Within HSE06 on r²SCAN geometries, InP (space group F-43m) (in tension along [110], other stresses relaxed) (remark: the same calculation in r2SCAN missed its lab check) is found to have an ideal strength in tension, estimated at the strain where the r2SCAN stress peaks of 13.0 GPa. Within GGA-PBEsol, a perfect crystal of fcc Cu (pulled normal to (111) at 0 K with the lateral lattice held and no shear, in its smallest cell, which allows no slip) (remark: not checked against measurements) is found to have a maximum normal stress in a first-principles tensile test of 25.9 GPa.